{"compound": "the gas-phase ligand exchange AlH(CH3)2 + SiH(CH3)3 → AlH2(CH3) + Si(CH3)4", "method": "CCSD(T)//ωB97X-D3(BJ)", "remark": "not checked against measurements", "activation enthalpy at 298 K (from separated reactants, singlet path) [kJ/mol]": 92.6}
{"compound": "a-La2O3", "system": "reaction La-O + NH3 → La-NH2 + H-O of one molecule with one La-O bond, at one 2.55 Å bond picked for a low transition state, with the attacked La bonded to 6 O, and the leaving O to 4 La at angles of 89°, 94° and 122° to the bond, in the product", "method": "r2SCAN+rVV10", "remark": "a learned potential made the glass; other bonds change too; the attacked bond doesn't fully break", "distance from the attacked La to the leaving O [Å]": 2.60, "distance from the attacked La to the molecule's N [Å]": 2.96, "distance from the molecule's N to the transferred H [Å]": 1.76, "distance from the leaving O to the transferred H [Å]": 1.00}
{"compound": "clean β-Ga2O3(010) surface", "system": "reaction Ga* + 3 HCl(g) + 2 N2H4(g) → Ga vacancy holding 3 H + GaCl3(N2H4)2(g) at a top Ga atom (originally bonded to 3 O), 1.37 nm² cell", "method": "r2SCAN+rVV10", "remark": "not checked against measurements; the surface is metastable, as it has a lower form", "overall reaction energy per atom removed [eV]": -6.48}
{"compound": "β-Si3N4", "space_group": "P63/m", "system": "interstitial Rh, charge +1, spin 1, about S6 symmetry, nucleus: Si with 4 N at 1.72 to 1.76 Å, 3.47 Å from the atom with the most spin, mean of 6 alike", "method": "r2SCAN on HSE06 geometries", "net spin on the atom (in its Voronoi cell) [electrons]": 0.002}
{"compound": "interstitial iron close to the interface of SiO2 with the (001) face of silicon (model 2)", "system": "1.5 Å into the Si from interface 1, bonded to 4 O at charge +2, bonded to 6 Si at charge -2, Fermi level at the VBM of Si, against bcc Fe", "method": "HSE06", "remark": "one site in one model; includes a wider rearrangement of the stack; the defect moves or rebonds away from this site; a hybrid's energy for a metal is a doubtful reference; not checked against measurements", "formation energy (charge 0) [eV]": 2.13}
{"compound": "InAl3P4", "space_group": "P-43m", "system": "K_Al, an ordered alloy", "method": "DD-RSH-CAM", "remark": "this charge state isn't settled", "distance from the K atom to its nearest neighbour, P (charge -2) [Å]": 2.84, "displacement of the K atom from the lattice site (charge -2) [Å]": 0.49}
{"compound": "an N dangling bond (backed by three Si) near the interface of Si3N4 on Si(111)", "system": "5.2 Å into the amorphous Si3N4 from interface 1, total charge 0, reaction: N-H + H′2 → N-H′ + HH′", "method": "RPBE + transition-state theory with a kT/h prefactor", "remark": "one path at one site in one model; not checked against measurements", "log10 of the zero-point-corrected forward rate per second (at 125 °C)": -4.0, "log10 of the zero-point-corrected forward rate per second (at 400 °C)": 3.1, "log10 of the zero-point-corrected reverse rate per second (at 125 °C)": -4.1, "log10 of the zero-point-corrected reverse rate per second (at 400 °C)": 3.1}
{"compound": "one H₂O added to a-Ga-Zn-O (Ga:Zn = 1:1), either as a molecule or as 2 OH", "system": "at a site beside a void where it rests at charge 0 as two hydroxyls, with O bonded to Ga at 1.92 Å, Zn at 2.12 Å, and O bonded to Zn at 2.07 Å, Zn at 2.13 Å, Zn at 2.20 Å", "method": "HSE06 (relaxed in HSE06)", "remark": "a learned potential made the glass; not checked against measurements, and a related check on crystals missed; one site in one model; includes a lasting rearrangement of the glass", "energy as two hydroxyls less that as the whole molecule [eV]": -0.74}